r²SCAN predicts that RbMn2AsO (No. 107) has a mass per unit volume of 4.56 g cm⁻³ and a cohesive energy of 3.60 eV atom⁻¹. HSE06 predicts that LiAl(CO3)2 (I-42d) has a V/N of 12.3 A^3/atom. r2SCAN+rVV10 predicts that Ta5Ni2OsSe2 (No. 99) has a heat of formation of -0.36 eV atom⁻¹. a study of an altermagnet's splitting in HSE06 (with r2SCAN's k-mesh correction) predicts that LiMnPdF6 (P42nm) has a mean AM spin splitting at the HSE06 level of 0.054 eV.